Formula; Space group; Functional; Hole mass (harmonic mean over directions) [m_e]
InSc₃O₆; Cm; PBE; 3.196